formula & symmetry & case & functional & calculated lowest direct band-gap energy E$_{dir}$ [eV] \\
\hline
KCu$_2$TaSe$_4$ & Ama2 & (010) in-plane biaxial strain of -1% & DFT (PBEsol) & 1.530 \\